We ran scalar-relativistic r2SCAN on the isolated neutral C–Ni diatomic system (spin-polarized (unrestricted), lowest state found) and found that its number of excess majority-spin electrons at a distance of 0.1 Å is 2, its number of excess majority-spin electrons at a distance of 0.125 Å is 2, its number of excess majority-spin electrons at a distance of 0.15 Å is 2, its number of excess majority-spin electrons at a distance of 0.2 Å is 2, its number of excess majority-spin electrons at a distance of 0.25 Å is 2 and its number of excess majority-spin electrons at a distance of 0.3 Å is 2. When a Ga atom (bonded to 4 O; 2.70 Å from the defect) at interstitial H (charge -1; as a hydroxyl; nearest metals Zn at 2.5 Å, Zn at 2.5 Å, Ga at 2.7 Å, In at 2.9 Å and Ga at 3.0 Å) in amorphous form of InGaZnO₄ is calculated with r2SCAN (remark: not checked against measurements; a learned potential made the glass; it may ionize in a larger cell; metals trap two of the electrons, and in HSE06 such forms are almost never as stable as charge +1; without the cell's charged background, about 0.2 eV higher per unit of positive charge; with the core hole its sign may differ), the initial-state gallium 1s core-electron binding energy minus its mean value in the film without defects is -0.19 eV and the ΔE_B(Ga 1s, initial state) with respect to the same site in the defect-free cell is -0.01 eV.